Computed values

crystal & space group & theory & total energy with respect to the P4322-ordered phase [meV/atom] \\
\hline
ordered Si$_{0.5}$Ge$_{0.5}$ & R3m, No. 160 & HSE & 1.234 \\